DFT results

Calculations on the (11-20) surface plane of AlTiO3 (R3c) (4.9 Å thick) with MACE-MPA-0 (machine-learned potential) yield a surface energy σ of 1.10 J m-2.
Calculations on the (010) surface plane of TiHfSi2 (P21/m) (9.3 Å thick) with LDA (remark: doubtful: it includes the strain energy of another functional's geometry) yield a surface energy σ of 2.18 J m-2.
With SevenNet-l3i5 (machine-learned potential), we obtain for the (110) surface plane of Mo3Ta3N4 (P4mm) (8.5 Å thick) a surface energy σ of 1.78 J m-2.
With PET-OMAD-S (machine-learned potential), we obtain for the (010) surface plane of Ti2GeSi3 (P2/c) (8.3 Å thick) a surface energy σ of 1.73 J m-2.
With vdW-DF2, we obtain for the (100) surface plane of ZrCo2Si2 (I4/mmm) (5.6 Å thick) (remark: doubtful: it includes the strain energy of another functional's geometry) a surface energy σ of 2.14 J m-2.
Calculations on the (001) surface plane of δ′-Ti2N (4.4 Å thick) with LDA yield a surface energy σ of 2.24 J m-2.
With optB88-vdW, we obtain for the (0001) surface plane of Rh2O3 (R-3c) (9.2 Å thick) (remark: doubtful: it includes the strain energy of another functional's geometry) a surface energy σ of 1.66 J m-2.
With PBEsol, we obtain for the (10-10) surface plane of Bi2Se (P-3m1) (10.8 Å thick) a surface energy σ of 0.41 J m-2.
Calculations on the (001) surface of SeS (P4/mmm) (13.7 Å film) with r²SCAN (remark: doubtful: it includes the strain energy of another functional's geometry) yield a surface energy σ of 0.08 J m-2.
With PET-OMat-S (machine-learned potential), we obtain for the (100) surface plane of FeLiP (P4/nmm) (7.3 Å thick) a surface energy σ of 1.51 J m-2.
With PBE, we obtain for the (100) surface plane of AlGa4P5 (I-4m2) (5.8 Å thick) a surface energy σ of 0.83 J m-2.
Calculations on the (110) surface plane of Al2CuAg (P4mm) (4.0 Å thick) with EAM (force field) yield a surface energy σ of 1.19 J m-2.